RPBE run on diffusion of the pair of substitutional Al and a vacancy on Ta sites along the Σ7 (21-30) twin boundary in WC-type TaN (remark: not checked against measurements; not relaxed in its magnetic state) finished: E_seg relative to the same defect in bulk TaN (negative = bound) = -1.09 eV